{"formula": "CdInTi10", "sg": "#12", "xc": "r²SCAN", "density of electronic states g(E) within roughly 0.4 eV on either side of the Fermi level [states/eV per atom]": 1.222}
{"formula": "AgCuHf2", "sg": "#35", "xc": "v2-sregTM", "density of electronic states g(E) within roughly 0.4 eV on either side of the Fermi level [states/eV per atom]": 0.522}
{"formula": "Ag3Ba2Ca6Zn", "sg": "#107", "xc": "GGA-PBEsol", "density of electronic states g(E) within roughly 0.4 eV on either side of the Fermi level [states/eV per atom]": 0.859, "modulus of rigidity (Hill average) [GPa]": 12.96, "Hill-averaged Young's modulus [GPa]": 33.00, "highest zone-center phonon frequency of the computed cell [cm-1]": 180.7, "mixing energy relative to BaCa3Zn2 and BaCa3Ag2 in the P4mm structure [meV atom⁻¹]": 2.403, "Hill-averaged Poisson ratio": 0.273}
{"formula": "AgAl4Cu", "sg": "#124", "case": "lattice parameters set to IrCuAl4 values", "xc": "GGA-PBEsol", "density of electronic states g(E) within roughly 0.4 eV on either side of the Fermi level [states/eV per atom]": 0.352}